Computed values

When olivine-type Mg2GeSe4 is calculated with r2SCAN+rVV10, the r2SCAN-BTE κl ∥ a at 300 K is 2.21 W/m·K, the κL along b at 300 K (r2SCAN, phonon BTE) is 3.12 W/m·K, the κph ∥ c (300 K, BTE, r2SCAN) is 4.13 W/m·K, the κ-weighted median phonon MFP (r2SCAN, BTE, 300 K) is 45.1 nm, the direction-averaged phonon thermal conductivity of the isotopically pure crystal at 300 K from the Boltzmann transport equation with r2SCAN is 3.22 W/m·K and the four-phonon (4ph) share of scattering among the phonons responsible for heat transport at 300 K from the Peierls–Boltzmann equation in r2SCAN is 5.9 %.
When L21 Au2HfIn is calculated with the Boltzmann equation for a metal (on r2SCAN's electron-phonon coupling, with PBEsol's spin-orbit correction), the electron mean free path λ at 300 K (r2SCAN, with any SOC correction) is 6.5 nm, the r2SCAN electron-phonon resistivity at 300 K, SOC-corrected where applicable is 22.26 μΩ cm, the r2SCAN square-wire resistivity ρ (w = 8 nm, T = 300 K, any SOC correction included) is 35.2 μΩ cm, the Drude momentum relaxation time of electrons at 300 K in r2SCAN, with any spin-orbit coupling correction included is 6.8 fs, the resistivity anisotropy ρ_max/ρ_min is 1.00 and the electron-phonon resistivity at 300 K along the direction of highest conductivity is 22.26 μΩ cm.